First-principles data

Cu6Al7GeO15(OH) in #6
functional: r²SCAN+U+rVV10
interlayer sliding barrier: 2.32 meV/Å²
interlayer sliding barrier (at the harder gap if there are two): 2.32 meV/Å²

ScNiGe3 in Cmmm, (131) surface
functional: RPBE
DFT-RPBE adsorption energy E_ads of H: -0.09 eV